AM05 predicts that a sheet of Si2AsP (-2% biaxial strain in its plane) has an ionization energy of 5.34 eV.

DFT (PBE) predicts that ordered Hf₀.₂₅Zr₀.₂₅Ti₀.₅O₂ (Pmm2, #25) (remark: doubtful: it includes the strain energy of another functional's geometry) has an energy of formation of -3.10 eV/atom.

DFT (PBEsol) predicts that the Fe-Co-Pt-Pd compound Fe₃Co₄PtPd₄ (Pmm2, #25) ((010) in-plane biaxial strain of -2.25%, no out-of-plane cell relaxation) has a mean distance to the nearest neighbour of 2.529 Å, a shortest distance from Pd to its first shell of neighbours of 2.489 Å and a longest distance from Pd to its first shell of neighbours of 2.610 Å.

SevenNet-0 (machine-learned potential) gives ZnHgS2 (P-4m2) a bulk modulus of 56 GPa.

DFT (PBE) predicts that WPdGe (tungsten palladium germanide) (P-62m, #189) has a volume of 15.4 Å³/atom.

DFT-LDA predicts that the Cr-Al-Bi compound Cr₂AlBi (P2₁, #4) (+3% isotropic strain within the (001) plane) has a net moment of 0.48 μB/atom.

r2SCAN meta-GGA gives AgHgPS3 (Cc) a volume of 22.1 Å³/atom.

r2SCAN meta-GGA predicts that Sc₂TaBiO₈ (scandium tantalum bismuth oxide) (I-4, #82) has a mean electron mass of 1.34 m_e.